Compound; Space group; System; Theory; Remark; Result
CuIn2AsTe2; #119; -; r²SCAN+rVV10; -; bulk modulus K 55 GPa
AsSe2; #5; -; DD-r²SCANH with spin-orbit coupling; -; theoretical electronic band gap 1.83 eV
Sc4AuGa3; #6; (210) slab; r²SCAN+rVV10; -; surface energy γ 1.37 J/m²
potassium hydrogen disulfate; #14; -; r²SCAN; -; ΔE_f -1.51 eV atom⁻¹
LiIn5O8; #216; (110) slab; r²SCAN+rVV10; -; surface energy γ 1.34 J/m²
pyrochlore holmium stannate; -; -; the study of doping limits (r²SCAN, against HSE06's band edges); -; "n-type doping limit below the CBM 0.41 eV; p-type Fermi-level pinning energy above the valence-band maximum 1.07 eV"
SrTe2; I4/mcm; (112) surface; HSE06, as a correction to r²SCAN+rVV10; about 0.4 eV more on a face of like energy; "HSE06 depth of the valence band maximum below the vacuum level 4.15 eV; hybrid-functional (HSE06) electron affinity at the most stable facet 3.34 eV"
Ho3PbN; Pm-3m; (310) surface; r²SCAN; -; surface energy γ 1.14 J/m²
Yb2Fe3O7; #194; -; HSE06; -; theoretical electronic band gap 0.00 eV
β-MoSi2; P6222; -; r²SCAN; -; r2SCAN high-frequency relative permittivity 25.53
BaZn2Sb2; #62; -; r²SCAN; -; cell volume per atom 27.9 A^3/atom
weberite-type Ba2U2O7; -; -; HSE06; -; theoretical electronic band gap 3.50 eV